Computed values

Calculations on Ni2CuSi (Fm-3m) with r2SCAN yield a density of 8.09 g cm⁻³, a formation energy ΔEcp relative to the most competing phases of 65 meV per atom, a crystal binding energy relative to isolated atoms of 4.80 eV atom⁻¹ and a DOS(EF) of 0.49 per eV per atom. Calculations on the (1 0 1) surface of beta1-PdZn (sites: 1) with RPA, on RPBE's structures yield an E_ads(H) from the RPA of -0.20 eV. With HSE06, we obtain for Rb2TlAs2Cl9 (P-3m1, no. 164) a calculated energy band gap of 3.07 eV. With r2SCAN, we obtain for CuMgWMoO8 (P-1) a net magnetic moment μ of 0.00 μB/atom. With HSEsol, we obtain for Ba16AgAl6NbSb8S40 (Cm) a calculated energy band gap of 1.71 eV. With r²SCAN+rVV10, we obtain for Ba2Nd2Zn2H (I-4, no. 82) a volume per atom of 29.5 Å³ per atom. With r2SCAN, we obtain for Li2LaGdNb20O32 (P1, no. 1) (remark: the magnetic order is undecided) a maximum atomic magnetic moment μ_max of 6.83 μ_B, a Js of 0.11 T and a lowest energy among non-FM spin configurations, referenced to FM of 0.0 meV per magnetic atom. With r2SCAN, we obtain for Ni3CoTe8 (R-3m, no. 166) a net magnetic moment μ of 0.00 μB/atom.